NaAg3O2 (Ibam) by r2SCAN => calculated Kane energy at the minimum direct band gap 0.00 eV
AgGa3As2Se2 (P-4m2) by r2SCAN+rVV10 => calculated Kane energy at the minimum direct band gap 4.94 eV
ZnSbAs (Pna21) by r2SCAN+D4 => calculated Kane energy at the minimum direct band gap 0.87 eV, calculated optical absorption edge minus bandgap 0.19 eV
Na3AlP2 (Ibam) by r2SCAN => calculated Kane energy at the minimum direct band gap 2.12 eV
γ-InSe (R3m) by r2SCAN+rVV10 => calculated Kane energy at the minimum direct band gap 3.09 eV, calculated optical absorption edge minus bandgap 0.23 eV
CaSnN2 (R-3m) by r2SCAN => calculated Kane energy at the minimum direct band gap 3.14 eV, calculated optical absorption edge minus bandgap 0.21 eV
Ba3YSb2O9 (Immm), gap: G0W0, wavelength: 285, thickness: 500 by r2SCAN => calculated Kane energy at the minimum direct band gap 1.79 eV
Hg6Sb2OF12 (P1) by r2SCAN => calculated Kane energy at the minimum direct band gap 0.03 eV
SbSCl (P21/m) by r2SCAN+D4 => calculated Kane energy at the minimum direct band gap 0.82 eV
InP by r2SCAN+rVV10 => calculated Kane energy at the minimum direct band gap 13.37 eV
Sn(NH2)I (Immm) by r2SCAN => calculated Kane energy at the minimum direct band gap 0.00 eV, calculated optical absorption edge minus bandgap 0.01 eV
Be10P2Se7 (P3m1) by r2SCAN+rVV10 => calculated Kane energy at the minimum direct band gap 0.01 eV
SnOF2 (C2/c) by r2SCAN+rVV10 => calculated Kane energy at the minimum direct band gap 0.70 eV
NaZnP (P4/nmm) by r2SCAN+rVV10 => calculated Kane energy at the minimum direct band gap 0.00 eV
orthorhombic BaCu2S2 by r2SCAN+rVV10 => calculated Kane energy at the minimum direct band gap 0.00 eV
mixed-valence perovskite CsAuCl3, gap: HSE06, wavelength: 589, thickness: 30 by r2SCAN => calculated Kane energy at the minimum direct band gap 2.83 eV
Cs2K4HgS3 (R3m), gap: HSE06, wavelength: 589, thickness: 500 by r2SCAN+rVV10 => calculated Kane energy at the minimum direct band gap 0.07 eV
AgBaLuSe3 (Cmcm) by r2SCAN+rVV10 => calculated Kane energy at the minimum direct band gap 0.13 eV, calculated optical absorption edge minus bandgap 0.50 eV
MgTi2Rh2Sn2 (I-42d) by r2SCAN => calculated Kane energy at the minimum direct band gap 0.01 eV
ThTe2Br2 (P-1) by r2SCAN+D4 => calculated Kane energy at the minimum direct band gap 0.21 eV
Sr6N2Te3 (I4/mmm) by r2SCAN => calculated Kane energy at the minimum direct band gap 0.00 eV, calculated optical absorption edge minus bandgap 0.18 eV
Li3Cu3Nb2S8 (I213) by r2SCAN => calculated Kane energy at the minimum direct band gap 0.03 eV
Mg3MoN4 (Pmn21) by r2SCAN => calculated Kane energy at the minimum direct band gap 1.02 eV
NaBaCuO3 (P2/m) by r2SCAN+rVV10 => calculated Kane energy at the minimum direct band gap 0.26 eV